First-principles data

formula, symmetry, case, functional, electronic density of states near the Fermi level (within about 0.2 eV) [states/eV per atom]
Ni4AgSn2Sb, I4/mmm, on the lattice of Ni4InSn2Sb, r2SCAN+rVV10, 0.658